Calculated properties

Calculations on vacancy-compensated La-doped Pca2₁ ZrO2, La on 6.25% of cation sites and vacancies on 1.56% of O sites (uniform switching through the tetragonal structure, (111) film, ε_biax = +1%, one quasirandom Zr30La2O63 cell) with HSE06 on r2SCAN+rVV10 geometries (remark: the tetragonal structure is distorted) yield a theoretical band gap Eg (at the transition state) of 4.9 eV.